First-principles data

DFT-r2SCAN run on gittinsite (CaZrSi2O7), Al_Si, 1 in every 6 substituted finished: ΔE_sub = 2.54 eV
AM05 run on BaAg2VS4 (I222) finished: mean density of states in a window of roughly ±0.4 eV centred on E_F = 0.333 states/eV per atom, electron spin polarization in an energy window around E_F = 87.66 %, maximum spin magnetic moment on a single atom = 0.976 Bohr magnetons
DFT-PBEsol run on CuInO3 (R3m), Cl_O (site 3 of 3), 1 in every 21 substituted finished: ΔE_sub = 1.51 eV
rVV10 run on 6R-TaS2 (R3m), Hf_Ta (site 1 of 2), 1 in every 8 substituted finished: ΔE_sub = -1.31 eV